DFT results

When Cs4P2Se9 in C2/c, monoclinic is calculated with perturbation theory (r2SCAN), the high-frequency dielectric constant ε_∞ used in the AMSET calculation is 4.5.
When AsSe2 in C2, monoclinic is calculated with r2SCAN, the average volume per atom is 28.9 Å^3/atom.